## GeV4C4Sn (space group P3m1)
r²SCAN results
ΔEf: 0.15 eV per atom

## barium manganese iron oxide Ba2MnFeO5 (space group Fmmm)
r²SCAN results
max. atomic spin moment ms: 3.860 μ_B

## K4SbTaO6 (space group P3)
r²SCAN results
Hill shear modulus: 14.05 GPa
E_Hill: 38.14 GPa
elastic stiffness coefficient c11: 87.81 GPa
elastic stiffness coefficient c12: 40.82 GPa
elastic stiffness coefficient c13: 3.47 GPa

## GeBi2Te4, nanosheet
optB88-vdW results
remark: doubtful
electron affinity (EA): 5.23 eV

## indium gallium aluminum oxide InGa2AlO6 (space group Cm), -2% uniaxial strain along [001]
LDA results
electron effective mass m*: 0.24 m_e

## Cd2TiGeO6 (space group R3), -2% biaxial strain in the (0001) plane
PBE results
unit cell dimension a: 5.154 Å
length of lattice vector c: 15.38 Å
density: 6.214 g/cm3
average nearest-neighbor distance: 1.960 Å
smallest first-neighbour distance of titanium: 1.909 Å
distance from titanium to the furthest atom in its first coordination sphere: 2.045 Å

## calcium chromium oxide Ca2Cr2O5 (space group Pbam), -2% biaxial strain in the (001) plane
PBEsol results
remark: not the ground state
magnetization M: 0.66 μ_B/atom

## Ta2NbCN2 (space group Imm2)
PBE results
electronic DOS in a window of about ±0.4 eV centered on the Fermi energy: 0.247 states/eV per atom
ΔE relative to the Amm2 configuration: 3.293 meV atom⁻¹

## hafnium ruthenium nitride HfRuN2 (space group P-6m2), on the lattice of HfZrN2
PW91 results
electronic DOS in a window of about ±0.2 eV centered on the Fermi energy: 0.903 states/eV per atom

## Ga4AlAsPSb3 (space group Cm), -3% uniaxial strain along [001]
PBE results
remark: doubtful
electron effective mass m*: 0.04 m_e

## RuRhAl2 intermetallic (space group P4/mmm)
PBEsol results
volume: 13.1 Å^3/atom

## cesium titanium fluoride Cs2TiF6 (space group P-3m1), on the lattice of Tl2TiF6
PBE results
Hill shear modulus: 15.27 GPa
E_Hill: 40.47 GPa
elastic stiffness coefficient c11: 65.95 GPa
elastic stiffness coefficient c12: 33.25 GPa
elastic stiffness coefficient c13: 28.50 GPa

## Cd2Zn2S3Se (space group P3m1), +3.6% uniaxial strain along [1-100]
PBE+D3 results
harmonic mean of the directional hole effective masses: 0.369 m_e

## AgIn intermetallic (space group P-6m2), +0.75% uniaxial strain along [11-20]
PBE results
remark: without LO-TO splitting
highest phonon wavenumber at q = 0 (without LO–TO splitting): 139 cm^-1

## AuFeV2O7 (space group C2), +1.5% biaxial strain in the (001) plane, other dimensions held
PBE results
average nearest-neighbor distance: 1.787 Å
smallest first-neighbour distance of vanadium: 1.684 Å
distance from vanadium to the furthest atom in its first coordination sphere: 1.811 Å

## cubic perovskite CaHfO3 (space group Pm-3m)
PW91 results
calculated bandgap: 3.73 eV

## TiSiC2 (space group P3m1), +0.8% biaxial strain in the (11-20) plane
MACE-MPA-0 (machine-learned potential) results
ΔE vs. the undeformed cell: 1.079 meV atom⁻¹
average in-plane stress (σxx + σyy)/2 (tensile > 0): 1.895 GPa

## Zn3Se2 (space group P4mm)
PBEsol results
calculated bandgap: 1.34 eV

## cubic HgF2, at 2.5 GPa
PBE0@PBE results
calculated Eg (direct): 3.731 eV

## NiAg3In8 (space group C2)
PBEsol results
ΔEf: -0.07 eV per atom

## ordered Si2.5Ge0.5C2 (space group R3m)
r²SCAN+rVV10 results
electronic DOS in a window of about ±0.2 eV centered on the Fermi energy: 0.175 states/eV per atom

## sodium tantalum niobium sulfide Na2TaNbS6 (space group R3)
PBE results
electron effective mass m*: 0.51 m_e

## Pt5RuGe2Si (space group Pm), -1% biaxial strain in the (100) plane
PBE results
distance from silicon to the furthest atom in its first coordination sphere: 2.577 Å
strain perpendicular to the (100) plane: 1.525 %

## HgZn3S2Se2 (space group Amm2), +1% biaxial strain in the (010) plane
WC results
electron effective mass m*: 0.08 m_e

## Cd4CCl4 (space group I4/mmm)
PET-OMAD-S (machine-learned potential) results
volume: 18.6 Å^3/atom

## TiTaSiGe (space group Pmmm), +1% uniaxial strain along [100]
PET-OMAD-S (machine-learned potential) results
ΔE vs. the undeformed cell: 0.470 meV atom⁻¹
tension-positive uniaxial stress: 0.900 GPa

## HfZrTi2Re8 intermetallic (space group P3m1)
PBE results
electronic DOS in a window of about ±0.4 eV centered on the Fermi energy: 1.000 states/eV per atom

## ordered Sn0.75Ge0.25O2 (space group Cmmm)
HSE06@PBE results
calculated bandgap: 2.69 eV

## lithium copper hydride LiCuH2 (space group R-3m), started as C2/m
optB88-vdW results
harmonic mean of the directional hole effective masses: 0.188 m_e

## lead tin selenide PbSnSe2 (space group P4/mmm)
PET-OMat-S (machine-learned potential) results
elastic stiffness coefficient c44: 12.33 GPa
Poisson's ratio νH in the Hill approximation: 0.292
longitudinal sound velocity vl (polycrystalline): 3.327 km/s
aggregate shear-wave velocity VS: 1.804 km/s
Debye temperature (elastic): 195.1 K

## barium tantalum oxide BaTaO3 (space group Pm-3m)
PET-OMat-S (machine-learned potential) results
volume: 14.1 Å^3/atom

## WMo2Al intermetallic (space group Ama2), +1.2% uniaxial strain along [001]
r²SCAN results
electronic DOS in a window of about ±0.2 eV centered on the Fermi energy: 0.429 states/eV per atom
ΔE vs. the undeformed cell: 2.022 meV atom⁻¹
tension-positive uniaxial stress: 3.659 GPa